boron nitride [#194], biaxially strained by +1% in the (0001) plane by vdW-DF-C09 => conduction-band effective mass 0.54 m₀
Ba3ZrTi2O9 [Amm2], +3% biaxial strain in the (100) plane by DFT-PBE => conduction-band effective mass 0.95 m₀
sodium bismuth sulfide [#187] by DFT-r2SCAN => conduction-band effective mass 0.28 m₀
In3AlN4 [#6], biaxially strained by -1.5% in the (100) plane by PBE+D3 => conduction-band effective mass 0.09 m₀
InGaS2 [#187] by PBE+D3(BJ) => conduction-band effective mass 0.16 m₀
SnSSe [#9], uniaxial strain ε = -0.8% along [010] by GLLB-SC => conduction-band effective mass 0.35 m₀
BaSrZrTiO6 [#84] by DFT-PBEsol => conduction-band effective mass 0.59 m₀
octalithium plumbate [#148], under uniaxial strain of +1.6% in the [0001] direction, other dimensions fixed by WC => conduction-band effective mass 0.61 m₀
La2ScAlO6 [C2/m] by DFT-PBEsol => conduction-band effective mass 0.87 m₀
beta-SrCN2 [R-3m] by TASK => conduction-band effective mass 0.83 m₀
Ga4Se3S [P3m1] by PBEsol+D3(BJ) => conduction-band effective mass 0.12 m₀
CsAu2Cl3 [Cmcm] by optB88-vdW => conduction-band effective mass 0.67 m₀
Ga2S2Te [#109], biaxially strained by +3.6% in the (001) plane, cell otherwise fixed by DFT (LDA) => conduction-band effective mass 0.20 m₀
BaInAlO4 [#160] by DFT-PBE => conduction-band effective mass 0.33 m₀
WMoO6, atomically thin sheet, ΔL/L_0 = +2% along the in-plane direction orthogonal to a shortest lattice vector, other dimensions clamped by DFT-PBEsol => conduction-band effective mass 0.68 m₀
monoclinic cesium bisulfate, under uniaxial strain of -2.4% in the [100] direction, other dimensions fixed by DFT (LDA) => conduction-band effective mass 0.51 m₀
Mg6S5Se [#156] by DFT-PBE => conduction-band effective mass 0.25 m₀
BiScSTe2 [R3m] by PBE+D3(BJ) (remark: doubtful: the gap is so narrow that the bands may be inverted) => conduction-band effective mass 0.65 m₀
In2GaAl3P2N4 [P1], +1.2% biaxial strain in the (001) plane by DFT-PBE => conduction-band effective mass 0.15 m₀
As2STe2 [#160], same cell size and shape as Sb2STe2 by PBE+D3(BJ) => conduction-band effective mass 0.14 m₀
SnSi2CO8 [#115] by SCAN => conduction-band effective mass 0.74 m₀
aluminium niobate [#44], biaxially strained by +2% in the (001) plane by DFT-PBE (remark: doubtful) => conduction-band effective mass 1.55 m₀
Ba2ZrTiO6 [#123], +3% shear deformation between [001] and [110] by DFT-PBE => conduction-band effective mass 0.62 m₀
GeSi3O8 [#5] by SCAN => conduction-band effective mass 0.59 m₀
KNa4LiSb2 [#166] by DFT-r2SCAN => conduction-band effective mass 0.14 m₀
strontium yttrium niobate [#123] by DFT-PBEsol (remark: doubtful: the gap is so narrow that the bands may be inverted) => conduction-band effective mass 0.45 m₀
Mo2Se3Te [#156], biaxially strained by +1% in the (0001) plane by PBE+D3(BJ) => conduction-band effective mass 0.56 m₀
NaLiNb2O6 [#146], biaxially strained by +1.5% in the (0001) plane, cell otherwise fixed by PW91 (remark: doubtful: the k-points may have missed a band edge, or a crossing of bands) => conduction-band effective mass 1.41 m₀
Sr2HfPbO6 [P4/mmm] by DFT-PBE => conduction-band effective mass 0.20 m₀
In4Se3S, atomically thin sheet by DFT-PBE => conduction-band effective mass 0.20 m₀
Na2MgGeO4 [Pmm2] by DFT-PBEsol => conduction-band effective mass 0.26 m₀
GaAl3N2P2 [#6] by DFT (LDA) => conduction-band effective mass 0.23 m₀